Q: What does r2SCAN give for Ti4Ru5Ga(110) surface (No. 123) (4.3 Å slab)?
A: The N(E) within ~0.2 eV of EF is 1.060 states/eV per atom.

Task: estimate the AM05 result for monoclinic wolframite-type cupric tungstate(001) surface (No. 13) (5.0 Å slab) (remark: not the ground state).
Answer: N(E) within ~0.2 eV of EF 0.540 states/eV per atom

Task: estimate the r2SCAN result for CrB-type nickel monoboride(001) surface (7.4 Å slab).
Answer: N(E) within ~0.2 eV of EF 0.323 states/eV per atom

Task: estimate the PBEsol result for Hf3Zn2In (No. 123).
Answer: N(E) within ~0.2 eV of EF 0.737 states/eV per atom, shear modulus (VRH average) 54.87 GPa, Young's modulus (Voigt–Reuss–Hill average) 142.0 GPa, elastic modulus C11 165.9 GPa, elastic modulus C12 93.03 GPa and elastic modulus C13 87.32 GPa